Calculated properties

[HSE06 on r2SCAN geometries] amorphous form of In2O3, O atom (bonded to 4 In at 2.17 to 2.30 Å), defect-free, quenched sample 5 (remark: such values missed their lab check; a learned potential made the glass): quadrupole coupling C_Q of ¹⁷O = 2.10 MHz
[LAK on r2SCAN geometries] amorphous phase of In-Ga-Zn-O with 3:2:1 cation stoichiometry, O atom (bonded to 3 In and 1 Zn; 2.86 Å from the defect) at an O vacancy (charge 0; the missing O was bonded to 1 In, 1 Ga and 1 Zn; nearest metals In at 1.8 Å, Ga at 2.5 Å, Zn at 2.6 Å, Zn at 2.7 Å and In at 3.3 Å) (remark: such values missed their lab check; a learned potential made the glass; it may ionize in a larger cell): quadrupole coupling C_Q of ¹⁷O = 2.87 MHz
[LAK on r2SCAN geometries] amorphous phase of In-Ga-Zn-O with 2:1:1 cation stoichiometry, O atom (bonded to 2 In, 1 Ga and 1 Zn; 3.92 Å from the defect) at interstitial H (charge -1; as a hydroxyl; nearest metals Ga at 2.4 Å, In at 2.5 Å, Ga at 2.7 Å, Zn at 2.7 Å and In at 2.7 Å) (remark: such values missed their lab check; a learned potential made the glass; metals trap two of the electrons, and in HSE06 such forms are almost never as stable as charge +1; includes a lasting rearrangement of the glass): quadrupole coupling C_Q of ¹⁷O = -1.87 MHz
[LAK on r2SCAN geometries] amorphous gallium zinc oxide with an atomic Ga:Zn ratio of 1:2, O atom (bonded to 3 Zn; 3.21 Å from the defect) at interstitial H (charge -1; as H on metal; nearest metals Zn at 1.6 Å, Ga at 2.9 Å, Zn at 3.0 Å, Zn at 3.2 Å and Ga at 3.4 Å) (remark: such values missed their lab check; a learned potential made the glass; usually not the lowest form at this charge): quadrupole coupling C_Q of ¹⁷O = 4.44 MHz
[HSE06 on r2SCAN geometries] amorphous In-Ga oxide (In:Ga = 1:2), O atom (bonded to 1 In and 2 Ga; 3.00 Å from the defect) at interstitial H (charge -1; as a hydroxyl; nearest metals Ga at 2.5 Å, In at 2.7 Å, Ga at 2.8 Å, Ga at 3.0 Å and In at 3.1 Å) (remark: such values missed their lab check; a learned potential made the glass; metals trap two of the electrons, and in HSE06 such forms are almost never as stable as charge +1): quadrupole coupling C_Q of ¹⁷O = 5.48 MHz
[HSE06 on r2SCAN geometries] amorphous indium zinc oxide with an atomic In:Zn ratio of 1:2, O atom (bonded to 1 In and 3 Zn; 2.84 Å from the defect) at an O vacancy holding one H (charge -1; as H on metal; the missing O was bonded to 4 Zn; nearest metals Zn at 1.8 Å, Zn at 1.8 Å, Zn at 2.0 Å, Zn at 2.1 Å and Zn at 2.9 Å) (remark: such values missed their lab check; a learned potential made the glass; it may ionize in a larger cell; metals trap two of the electrons, and in HSE06 such forms are almost never as stable as charge +1): quadrupole coupling C_Q of ¹⁷O = -2.36 MHz
[r²SCAN] amorphous phase of In-Ga-Zn-O with 10:1:1 cation stoichiometry, O atom (bonded to 3 In and 1 Ga; 2.70 Å from the defect) at an O vacancy holding two H (charge +2; as one H on metal and a hydroxyl; the missing O was bonded to 3 In and 1 Ga; nearest metals Ga at 1.8 Å, In at 2.2 Å, In at 2.5 Å, In at 2.8 Å and In at 3.6 Å) (remark: such values missed their lab check; a learned potential made the glass; includes a lasting rearrangement of the glass): quadrupole coupling C_Q of ¹⁷O = -2.80 MHz, field-gradient asymmetry η = 0.12
[r²SCAN] amorphous phase of In-Ga-Zn-O with 4:1:1 cation stoichiometry, O atom (bonded to 3 In and 1 Zn at 1.97 to 2.17 Å), defect-free, quenched sample 6 (remark: such values missed their lab check; a learned potential made the glass): quadrupole coupling C_Q of ¹⁷O = 2.00 MHz, field-gradient asymmetry η = 0.18
[r²SCAN] amorphous Ga-Zn oxide (Ga:Zn = 1:1), O atom (bonded to 2 Ga and 1 Zn at 1.83 to 1.94 Å), defect-free, quenched sample 8 (remark: such values missed their lab check; a learned potential made the glass): quadrupole coupling C_Q of ¹⁷O = 5.25 MHz, field-gradient asymmetry η = 0.37
[r²SCAN] amorphous In-Ga-Zn oxide (In:Ga:Zn = 5:1:6), O atom (bonded to 4 In at 2.09 to 2.37 Å), defect-free, quenched sample 7 (remark: such values missed their lab check; a learned potential made the glass): quadrupole coupling C_Q of ¹⁷O = 2.91 MHz, field-gradient asymmetry η = 0.38
[LAK on r2SCAN geometries] amorphous gallium zinc oxide with an atomic Ga:Zn ratio of 5:1, O atom (bonded to 3 Ga; 3.97 Å from the defect) at interstitial H (charge -1; as H on metal; nearest metals Ga at 1.5 Å, Zn at 2.0 Å, Ga at 3.0 Å, Ga at 3.3 Å and Ga at 3.3 Å) (remark: such values missed their lab check; a learned potential made the glass; usually not the lowest form at this charge; includes a lasting rearrangement of the glass): quadrupole coupling C_Q of ¹⁷O = 5.15 MHz
[LAK on r2SCAN geometries] amorphous form of InGaZnO4, O atom (neighbours Ga at 1.85 Å (which has 3 O), Zn at 1.87 Å (4 O), In at 2.05 Å (5 O); 3.52 Å from the defect) at an O vacancy holding one H (charge -1; as H on metal; the missing O was bonded to 1 In, 2 Ga and 1 Zn; nearest metals Zn at 1.9 Å, Ga at 1.9 Å, In at 2.5 Å, Ga at 2.9 Å and Ga at 3.1 Å) (remark: such values missed their lab check; a learned potential made the glass; it may ionize in a larger cell; metals trap two of the electrons, and in HSE06 such forms are almost never as stable as charge +1; includes a lasting rearrangement of the glass; the sign means little, as η is near 1): quadrupole coupling C_Q of ¹⁷O = 4.13 MHz, field-gradient asymmetry η = 0.90